First-principles data

formula	space group	system	theory	remark	E_surf [J m-2]
tetragonal Hf3Ge(130) surface	#82	-	DFT-r2SCAN	-	2.0
monoclinic SrCaLaTaO6(100) surface	#4	-	DFT-r2SCAN	-	1.2
hexagonal AgCoO2(10-10) surface	#194	spin-restricted	r2SCAN+U+rVV10	-	1.6
SrSnSe2	Fd-3m	(210) surface	r2SCAN+rVV10	-	0.5
monoclinic Cu7ZnTa7TcN16(20-1) surface	#12	-	DFT-r2SCAN	may be polar	1.1
monoclinic Rh2SiSb(101) surface	#11	-	DFT-PBEsol	-	1.6
tetragonal Mg8Ga11Sn8As27(112) surface	#82	-	DFT-r2SCAN	-	0.7
orthorhombic Ir3In6Te(001) surface	#42	-	DFT-r2SCAN	-	1.1
rhombohedral GeNb4Se8(0001) surface	#160	-	r2SCAN+rVV10	-	0.2
orthorhombic BiRh3Te2(311) surface	#63	-	r2SCAN+rVV10	-	0.8
NbW3Mo2	Imma	(001) surface	DFT-r2SCAN	-	3.1
rhombohedral MgInO2(11-23) surface	#166	-	r2SCAN+U	perhaps lowered by a distortion	0.1
orthorhombic CdZn3(NH2)2F6(101) surface	#31	-	DFT-r2SCAN	-	0.3
tetragonal ZrGaAl2(101) surface	#139	-	DFT-r2SCAN	-	1.6
Cs4PdTe2Cl2	Cmmm	(130) surface	r2SCAN+rVV10	-	0.4
monoclinic Na2PSe2S(110) surface	#12	-	r2SCAN+rVV10	-	0.2
Mg2Cd3Se5	I-4m2	(101) surface	r2SCAN+rVV10	-	0.6
hexagonal Mg5Hg3(10-12) surface	#193	-	DFT-r2SCAN	-	0.6
tetragonal Ag15Cd4O20(130) surface	#83	-	DFT-r2SCAN	perhaps lowered by a distortion	0.5
Sr2IrTaO6	P21/c	(101) surface	DFT-r2SCAN	may be polar	1.7
orthorhombic OsSiTe(111) surface	#31	-	r2SCAN+rVV10	may be polar	1.3
tetragonal Ba6Zn6ZrS14(301) surface	#140	-	DFT-r2SCAN	-	0.6
hexagonal Pt2ZrAl(21-30) surface	#194	-	DFT-r2SCAN	-	2.1
monoclinic Zn20Al19Sb3As20S18(001) surface	#8	-	DFT-r2SCAN	-	0.8